Simulation summary

W2MoSiGe5 in C2, (001) surface, 6.7 Å film by revTPSS => work function 4.42 eV
delta-NW(112̄0) surface, 5.7 Å thick layer by DFT (PBE) => work function 4.42 eV [measured: NW (phase not stated): work function 5 eV (capacitor top electrode material)]